Calculated properties

MACE-MPA-0 (machine-learned potential) run on LiZrNbCu in Pmm2 (remark: without LO-TO splitting) finished: highest phonon wavenumber at q = 0 (without LO–TO splitting) = 399 cm^-1